[RPBE] Si diffusion along the Σ3 (110) twist grain boundary in bcc Mo (remark: the same calculation in r2SCAN missed its lab check): activation energy including any defect formation (along [1-12]) = 3.42 eV, activation energy including any defect formation (along [1-1-1]) = 3.42 eV, activation energy in the easiest direction minus the bulk's = -0.36 eV, activation energy in the easiest direction minus the bulk's, plus the segregation energy = -0.49 eV